Computed values

PBEsol run on alpha-cristobalite SiO2 (101) surface carrying 4.9 × 10¹⁴ single silanols/cm², band of the skeletal bend at CH bonded to two C and O (mixed with the rock of CH3 bonded to C; skeletal bend at Hf bonded to two Cl and three O; 2 modes per cell) at the reacting site after the step O-HfCl3* + iPrOH → O-HfCl2(OiPr)* + HCl (earlier: HfCl4 binds at O-H and loses Cl as HCl), cell area 1.6 nm² (remark: not checked against measurements; another conformer than in r2SCAN+rVV10; the product may have lower forms) finished: infrared intensity per cell for polarization perpendicular to the surface = 7.3 km/mol